When rutile titanium(IV) oxide (space group P4<sub>2</sub>/mnm) is calculated with DFT (LDA) (remark: doubtful: it includes the strain energy of another functional's geometry), the ΔE vs. anatase is 11.12 meV per atom.
When alpha-quartz silicon(IV) oxide is calculated with DFT (r2SCAN) (remark: doubtful: it includes the strain energy of another functional's geometry), the ΔE vs. anatase is -207.5 meV per atom.